Simulation summary

r2SCAN+rVV10 predicts that the reaction PhPO3H2 → C6H6O3P* + H* (by C-H scission; PhPO3H2 = phenylphosphonic acid) on clean Cu(111) (0.88 nm² of surface per supercell) has a C–H separation at the saddle point for the bond that breaks of 1.76 angstrom and a lower bound for the imaginary normal-mode frequency of the first-order saddle point of 1117 cm-1.